Computed values

| crystal | symmetry | system | functional | formation energy [eV per atom] |
|---|---|---|---|---|
| K3TaSeTe3 | Cm, #8 | Cm order with 44% unlike pairs | r2SCAN meta-GGA | -1.05 |